Simulation summary

Crystal; Case; Method; Remark; Intensity-weighted mean harmonic frequency [cm-1]
alpha-cristobalite SiO₂ (101) surface carrying 4.9 × 10¹⁴ single silanols/cm²; "band of the Si-O stretch of OH bonded to Si (mixed with the motion of the slab's own bonds; bend of OH bonded to Si; the lower in wavenumber of 2 such; 2 modes per cell) at the reacting site after the step Mg-O-H* + HfCl4 → Mg-O-HfCl3* + HCl (earlier: MgCp2 binds at O-H and loses Cp as CpH, then H2O replaces the grafted group's Cp with OH, releasing CpH), cell area 1.6 nm²"; DFT (PBEsol); "such values missed their lab check in r2SCAN+rVV10; the product may have lower forms"; 908